α-quartz SiO2(0001) with 9.7 nm⁻² of geminal silanols and 1.4 nm⁻² of added HF, recoil ejection of H2O from the surface, H2O given 0.7655 eV along the outward surface normal as one unit, without covalent bonds to the substrate, H the outermost atom, 1.44 nm² cell, T = 0 K, one MD run / r²SCAN molecular dynamics (remark: may be off, as the trajectory didn't conserve energy well) / magnetic moment within the H2O's atomic spheres (at 19.3 fs): 0.00 μB / magnetic moment within the H2O's atomic spheres (at 38.8 fs): 0.00 μB / magnetic moment within the H2O's atomic spheres (at 62.8 fs): 0.00 μB / magnetic moment within the H2O's atomic spheres (at 91.3 fs): 0.00 μB